Computed values

SnGeSeS (space group Pm), superlattice, 2/2 stacking / rev-vdW-DF2 / Ge–neighbour distance averaged over the 3 closest atoms 2.552 Å / Sn–neighbour distance averaged over the 3 closest atoms 2.728 Å